First-principles data

formula, system, method, remark, "infrared intensity (per cell, field normal to the surface) [km/mol]"
α-cristobalite SiO2(101) with 4.9 single silanols per nm², "band of the Si-O stretch of OH bonded to Si (mixed with the motion of the slab's own bonds; bend of OH bonded to Si; the higher in wavenumber of 2 such; 4 modes per cell) at the reacting site before the step Ga-O-H* + HfCl4 → Ga-O-HfCl3* + HCl (earlier: GaMe3 binds at O-H and loses Me as CH4, then H2O replaces the grafted group's Me with OH, releasing CH4 (twice)), 1.6 nm² cell", DFT-PBEsol, not checked against measurements; another conformer than in r2SCAN+rVV10, 34
β-Si3N4(0001) with 6.0 NH2 and 6.0 NH per nm², "band of the N-C stretch of CH2 bonded to C and N (mixed with the rock of CH3 bonded to C; C-C stretch of CH3 bonded to C; one mode per cell) at the reacting site after the step N-Hf(NH2)(NEtMe)2* + NH3 → N-Hf(NH2)2(NEtMe)* + HNEtMe (earlier: Hf(NEtMe)4 binds at N-H and loses NEtMe as HNEtMe, then NH3 replaces the grafted group's NEtMe with NH2, releasing HNEtMe), 1.5 nm² cell", rev-vdW-DF2, not checked against measurements; the product may have lower forms, 0.0
clean (110) surface of molybdenum, "band of the rock of NH2 bonded to two Mo (mixed with the twist of NH2 bonded to two Mo; 2 modes per cell) at the reacting site after the step N2H4 → NH2* + NH2* (N2H4 dissociates at its N-N bond), simulation cell of 1.1 nm²", r2SCAN+rVV10, not checked against measurements; the product may have lower forms, 0.1
"hydroxylated monoclinic HfO2(-111), with 2.3 terminal OH and 2.3 bridging OH per nm²", "band of the Hf-N stretch of NH bonded to C and Hf (mixed with the skeletal bend at CH bonded to two C; bend of NH bonded to C and Hf; the higher in wavenumber of 2 such; one mode per cell) at the reacting site after the step OH* + aniline → NHPh* + H2O, 1.3 nm² cell", DFT-PBEsol, not checked against measurements; the product may have lower forms, 0.5
"otherwise clean Si(001)-2×1, with its top layer of Ge", "band of the Si-H stretch of SiH bonded to two Ge and Si (one mode per cell) at the reacting site after the step SiH2* → SiH* + H* (bridging neighbouring atoms of two dimers in one row (Ge and Ge)), simulation cell of 2.4 nm²", rev-vdW-DF2, not checked against measurements; the product may have lower forms, 1.2
hydroxyl-covered (0001) face of alpha-Al2O3 with 15.3 bridged OH groups/nm², "band of the skeletal bend at C bonded to O and Ru (mixed with the skeletal bend at Ru bonded to six C and O; the lower in wavenumber of 2 such; one mode per cell) at the reacting site after the step Ru(chd)(CO)3 → Ru(chd)(CO)2* + CO (chd = 1,3-cyclohexadiene), simulation cell of 1.4 nm²", rev-vdW-DF2, "not checked against measurements; the product may have lower forms; less sure, as it couples to atoms that were held", 0.2
clean (111) surface of rhodium, "band of the rock of CH3 bonded to Al and Rh (the lower in wavenumber of 2 such; one mode per cell) at the reacting site after the step AlMe3 → AlMe2* + Me*, simulation cell of 1.0 nm²", r2SCAN+rVV10, not checked against measurements; the product may have lower forms, 1.6
"Ru(0001), with a quarter layer of O in hcp hollows (2×2)", "band of the rock of CH3 bonded to N (the highest in wavenumber of 3 such; one mode per cell) at the reacting site after the step SiMe3(NMe2) → SiMe3* + NMe2*, 1.0 nm² cell", r2SCAN+rVV10, not checked against measurements; the product may have lower forms, 1.1